Calculated properties

r²SCAN+rVV10 gives Li4H16AsP3C4O12 [P1] a ΔH_mix relative to LiH₄PCO₃ (P21/c) and LiH₄AsCO₃ (P21/c) of 0.465 meV atom⁻¹.
rVV10 gives Li₄H₁₆As₃PC₄O₁₂ [P1] (remark: doubtful: the cell isn't fully relaxed) a ΔH_mix relative to LiH₄PCO₃ (P21/c) and LiH₄AsCO₃ (P21/c) of 0.564 meV atom⁻¹.